{"formula": "Tl2O", "sg": "P-3m1", "xc": "HSE06", "theoretical electronic band gap [eV]": 0.8}
{"formula": "K3AuPb4", "sg": "Pmmn", "xc": "HSE06", "theoretical electronic band gap [eV]": 0.4}
{"formula": "K3NbO2(O2)2", "sg": "Imm2", "xc": "r²SCAN+rVV10", "theoretical electronic band gap [eV]": 3.4}
{"formula": "Rb2CuTaSe4", "sg": "F222", "xc": "HSE06", "theoretical electronic band gap [eV]": 2.6}
{"formula": "Ta8V2W2O7", "sg": "Cmmm", "xc": "PBE", "theoretical electronic band gap [eV]": 0.0}
{"formula": "tetragonal perovskite RbTaO3", "sg": "P4mm", "xc": "r2SCAN", "theoretical electronic band gap [eV]": 2.6}
{"formula": "Tl4TeO5", "sg": "I4/m", "xc": "HSE06", "theoretical electronic band gap [eV]": 1.8}
{"formula": "RaBaPbO4", "sg": "P4/mmm", "xc": "HSE06", "theoretical electronic band gap [eV]": 2.1}
{"formula": "FeOCl", "sg": "Imm2", "xc": "r²SCAN+U", "theoretical electronic band gap [eV]": 1.9, "experiment": "FeOCl (Pmmn): band gap 1.9 eV"}
{"formula": "Rb2Bi2SnS6", "sg": "P-3", "xc": "HSE06", "theoretical electronic band gap [eV]": 2.1}
{"formula": "LiBeN", "sg": "P21/c", "xc": "HSE06", "theoretical electronic band gap [eV]": 3.9}
{"formula": "Li4SiO4", "sg": "Cm", "xc": "DD-RSH-CAM", "theoretical electronic band gap [eV]": 9.7}